We ran r2SCAN on Ni<sub>3</sub>PdTi<sub>4</sub> (R-3m, #166) and found that its Pd atomic magnetic moment μ(Pd) is 0.04 μB.
When SrPdSb (P-6m2) is calculated with r²SCAN+rVV10, the heat of formation is -1.00 eV atom⁻¹.